Q: What does r2SCAN+U give for In3WO6 (space group P-1)?
A: The heat of formation is -1.81 eV per atom.

Q: What does r2SCAN give for IrRe<sub>4</sub>C (space group Pmm2)?
A: The heat of formation is -0.12 eV per atom.

Q: What does r2SCAN give for BN (space group Amm2)?
A: The heat of formation is -1.28 eV per atom.
Experimentally, BN (hexagonal, P63/mmc) has a formation enthalpy of -60.2 kcal/mol (298 K, fluorine combustion calorimetry).

Q: What does r2SCAN+rVV10 give for In<sub>18</sub>As<sub>15</sub>S<sub>4</sub> (space group R3)?
A: The heat of formation is -0.41 eV per atom.

Q: What does r2SCAN give for In<sub>2</sub>W<sub>3</sub>Ti<sub>5</sub> (space group P4/m)?
A: The heat of formation is -0.14 eV per atom.

Task: estimate the r2SCAN+U result for Cr<sub>2</sub>PbBaO<sub>5</sub> (space group P-1).
Answer: heat of formation -2.30 eV per atom

Q: What does r2SCAN give for Sc<sub>2</sub>CBr<sub>2</sub> (space group P-3m1)?
A: The heat of formation is -1.51 eV per atom.

Q: What does r2SCAN give for Sr<sub>2</sub>GeTcO<sub>6</sub> (space group Fm-3m)?
A: The heat of formation is -2.41 eV per atom.

Q: What does r2SCAN give for CoPd<sub>2</sub>Sb (space group I4/mmm)?
A: The heat of formation is -0.11 eV per atom.

Task: estimate the r2SCAN result for PtCs<sub>2</sub>As<sub>2</sub> (space group Cmcm).
Answer: heat of formation -0.65 eV per atom

Q: What does HSE06 give for AlMn<sub>3</sub>LiO<sub>8</sub> (space group R-3m)?
A: The heat of formation is -1.98 eV per atom.

Q: What does r2SCAN+rVV10 give for GaSnSbSe5 (space group Pnma)?
A: The heat of formation is -0.46 eV per atom.